Compound & Space group & Functional & Remark & Result \\
\hline
Na2TiTeO6 & R-3 & TASK & - & hole effective mass (harmonic mean over directions) 2.122 mₑ \\
rhombohedral Cl$_{6}$CsNb & No. 148 & r2SCAN meta-GGA & doubtful: two programs disagree under PBEsol & hole effective mass (harmonic mean over directions) 3.220 mₑ \\
triclinic HgO$_{8}$W$_{2}$Zn$_{3}$ & No. 1 & DFT-LDA & - & hole effective mass (harmonic mean over directions) 0.418 mₑ \\
orthorhombic AsBiS$_{3}$ & No. 31 & rVV10 & - & hole effective mass (harmonic mean over directions) 0.845 mₑ; maximum phonon frequency at Γ (simulation cell) 335.4 1/cm \\
triclinic F$_{4}$In$_{3}$LuO$_{4}$ & No. 1 & WC & doubtful & hole effective mass (harmonic mean over directions) 1.549 mₑ \\
Cs2CdSnCl6 & Fm-3m & DFT (PBEsol) & - & hole effective mass (harmonic mean over directions) 0.556 mₑ; modulus of rigidity (Hill average) 12.31 GPa; polycrystalline Young's modulus (Hill) 32.60 GPa; elastic stiffness constant C$_{11}$ 59.35 GPa; elastic stiffness constant C$_{12}$ 16.72 GPa \\
tetragonal At$_{2}$Cs$_{2}$Na$_{2}$O & No. 139 & SG4 & doubtful & hole effective mass (harmonic mean over directions) 1.689 mₑ \\
hexagonal FHLa$_{2}$S$_{2}$ & No. 187 & r2SCAN meta-GGA & - & hole effective mass (harmonic mean over directions) 1.043 mₑ; maximum phonon frequency at Γ (simulation cell) 982.8 1/cm \\
Na2PtF6 & Fm-3m & vdW-DF2 & - & hole effective mass (harmonic mean over directions) 3.384 mₑ; modulus of rigidity (Hill average) 15.30 GPa; polycrystalline Young's modulus (Hill) 40.73 GPa; elastic stiffness constant C$_{11}$ 60.33 GPa; elastic stiffness constant C$_{12}$ 29.98 GPa \\
monoclinic CuInMgTe$_{3}$ & No. 8 & HISS & - & hole effective mass (harmonic mean over directions) 0.331 mₑ \\
ScSeH & P-6m2 & mTASK & - & hole effective mass (harmonic mean over directions) 0.208 mₑ \\
rhombohedral MgO$_{6}$Sc$_{2}$Si & No. 148 & r2SCAN meta-GGA & doubtful & hole effective mass (harmonic mean over directions) 2.357 mₑ \\
monoclinic AlCdLiS$_{3}$ & No. 8 & DFT (PBEsol) & doubtful & hole effective mass (harmonic mean over directions) 1.133 mₑ \\
cubic Br$_{6}$CaCs$_{2}$Sr & No. 225 & DFT (PBEsol) & doubtful & hole effective mass (harmonic mean over directions) 1.432 mₑ \\
tetragonal O$_{4}$PbZn$_{3}$ & No. 115 & r2SCAN meta-GGA & - & hole effective mass (harmonic mean over directions) 1.536 mₑ \\
MgGe2O5 & Cmcm & DFT (PBEsol) & doubtful & hole effective mass (harmonic mean over directions) 2.150 mₑ \\
Cs3TaSe2Po2 & Fmm2 & DFT (PBEsol) & doubtful & hole effective mass (harmonic mean over directions) 1.063 mₑ \\
triclinic GeMgS$_{3}$SeZn & No. 1 & WC & - & hole effective mass (harmonic mean over directions) 0.428 mₑ; ΔH$_{mix}$ relative to MgZnGeS$_{4}$ (I$\bar{4}$) and MgZnGeSe$_{4}$ (I$\bar{4}$) 2.780 meV/atom \\
rhombohedral HMg$_{2}$P & No. 166 & SCAN & doubtful & hole effective mass (harmonic mean over directions) 0.483 mₑ \\
CaPb3Ga4O10 & P1 & r2SCAN meta-GGA & - & hole effective mass (harmonic mean over directions) 1.553 mₑ; modulus of rigidity (Hill average) 47.41 GPa; polycrystalline Young's modulus (Hill) 125.0 GPa; maximum phonon frequency at Γ (simulation cell) 783.7 1/cm; Hill-averaged Poisson ratio 0.318; v$_{L}$ (polycrystal) 4.823 km s⁻¹ \\
LaAlSeS & Pm & DFT-LDA & doubtful: the gap is so narrow that the bands may be inverted & hole effective mass (harmonic mean over directions) 0.343 mₑ \\
MgIn2Se2S2 & P1 & DFT-LDA & - & hole effective mass (harmonic mean over directions) 0.346 mₑ; ΔH$_{mix}$ relative to MgIn$_{2}$Se$_{4}$ (I$\bar{4}$) and MgIn$_{2}$S$_{4}$ (I$\bar{4}$) 2.372 meV/atom \\
K2Li2ZrTe4 & C222 & DFT (PBEsol) & - & hole effective mass (harmonic mean over directions) 0.582 mₑ; modulus of rigidity (Hill average) 6.45 GPa; polycrystalline Young's modulus (Hill) 16.84 GPa; maximum phonon frequency at Γ (simulation cell) 379.7 1/cm; Hill-averaged Poisson ratio 0.306; v$_{L}$ (polycrystal) 2.440 km s⁻¹ \\
monoclinic CdMg$_{4}$S$_{6}$Zn & No. 12 & r2SCAN meta-GGA & - & hole effective mass (harmonic mean over directions) 0.805 mₑ; modulus of rigidity (Hill average) 47.76 GPa; polycrystalline Young's modulus (Hill) 120.0 GPa; Hill-averaged Poisson ratio 0.257; v$_{L}$ (polycrystal) 6.352 km s⁻¹ \\
orthorhombic ordered Sn$_{0.5}$Ge$_{0.1}$Si$_{0.4}$ & No. 44 & HISS & - & hole effective mass (harmonic mean over directions) 0.132 mₑ \\
AlGaS2 & Cm & rVV10 & - & hole effective mass (harmonic mean over directions) 1.273 mₑ; modulus of rigidity (Hill average) 17.20 GPa; polycrystalline Young's modulus (Hill) 43.54 GPa; Hill-averaged Poisson ratio 0.266 \\
tetragonal CaCl$_{2}$I$_{2}$Rb$_{2}$ & No. 139 & LAK & - & hole effective mass (harmonic mean over directions) 1.330 mₑ \\
tetragonal LiO$_{2}$Sc & No. 122 & BLYP & - & hole effective mass (harmonic mean over directions) 3.102 mₑ \\
monoclinic Ga$_{2}$Rb$_{2}$SeTe$_{3}$ & No. 5 & DFT-LDA & - & hole effective mass (harmonic mean over directions) 0.412 mₑ \\
monoclinic Br$_{4}$Cs$_{2}$I$_{2}$Th & No. 12 & r²SCAN+D4 & doubtful & hole effective mass (harmonic mean over directions) 1.954 mₑ \\
tetragonal HfS$_{4}$Sr$_{2}$ & No. 139 & DFT (PBEsol) & - & hole effective mass (harmonic mean over directions) 0.753 mₑ; modulus of rigidity (Hill average) 31.96 GPa; polycrystalline Young's modulus (Hill) 82.56 GPa; elastic stiffness constant C$_{11}$ 141.0 GPa; elastic stiffness constant C$_{12}$ 23.08 GPa \\
trigonal IrLiO$_{2}$ & No. 164 & r²SCAN+D3(BJ)-ATM & doubtful & hole effective mass (harmonic mean over directions) 1.940 mₑ \\